With r2SCAN+rVV10//rev-vdW-DF2, we obtain for the reaction Co(CO)4* → Co(CO)3* + CO* on Co/Si-terminated CoSi(100) precovered with 2.6 N(CH3)2 per nm² (simulation cell of 1.17 nm² in the surface plane) (remark: the same calculation in rev-vdW-DF2 missed its lab check on clean surfaces' barriers; the barrier may be too high, as the path starts above the reactants' lowest state; the saddle is mainly another motion than the bond's breaking; the slab's lower magnetic state isn't used) an ETS − E(gas-phase reactant) of -2.46 eV.